Calculated properties

We ran DFT-PBEsol on a neutral Vac_Ga center in rhombohedral GaRh4Sc3 (space group R-3m, rhombohedral) (32-atom supercell) and found that its density of electronic states g(E) within roughly 0.4 eV on either side of the Fermi level is 0.320 states/eV per atom.